Calculated properties

Ca₃SrGe₂ (Pmc2₁, #26) | HSEsol+SOC | computed lowest direct band-gap energy E_dir: 0.789 eV